Simulation summary

## clean Cu(111), reaction [C4H7O2]* + HfCp(NMe2)3 → NMe2* + [C4H7O2]Hf(C5H5)(NMe2)2* (HfCp(NMe2)3 = (cyclopentadienyl)tris(dimethylamido)hafnium) at a full inhibitor layer of butanoic acid (bound by nPrCOOH → C4H7O2* + ½ H2; 6.1 per nm²), 1.48 nm² cell, gas at 10 Pa
transition-state theory on optB88-vdW//r2SCAN+rVV10 results
remark: not checked against measurements; a surface atom is drawn up, over an unknown barrier; from a constrained structure, not a true saddle; with estimated vibrations
log10 of the rate constant from the adsorbed state in s⁻¹ at 250 °C: -41.1